DFT results

Compound	Space group	Theory	N(E_F) [per eV per atom]
Pd8AgSn2	Immm	r²SCAN	0.33
Ir2Al3	P-3m1	r²SCAN	0.55
YPt2Ga	P63/mmc	r²SCAN	0.49
Ba10As4O3	I4/mmm	r2SCAN+rVV10	0.45
Ba2GeN	Pnma	r2SCAN+rVV10	0.73
Sc3HfGa4	Pmma	r²SCAN	0.50
NiCu3	Pnma	r²SCAN	0.48
Sr3IrC4	C2/m	r²SCAN	0.29